First-principles data

HSE run on TiCrN (P4/nmm, tetragonal) finished: density of electronic states g(E) within roughly 0.4 eV on either side of the Fermi level = 0.394 states/eV per atom